DFT results

| formula | symmetry | case | functional | remark | heat of solution ΔH_sol from the pure element [eV] |
|---|---|---|---|---|---|
| TbRhZn | Pnma, no. 62 | dilute P impurity | r2SCAN | it replaces Rh; with a chemical potential of -1.45 eV for the replaced atom | -2.14 |
| Cu3Ag | P4/mmm | dilute Mn solute | r2SCAN | it replaces Ag; with a chemical potential of 0.0 eV for the replaced atom | -0.18 |
| Cu2MnAl Heusler alloy | - | dilute Ru impurity | r2SCAN | it replaces Cu; with a chemical potential of -0.13 eV for the replaced atom | -0.51 |
| hexagonal Mn3Ge | P63/mmc | dilute Pt solute | r2SCAN | it replaces Ge; with a chemical potential of -0.48 eV for the replaced atom | -1.40 |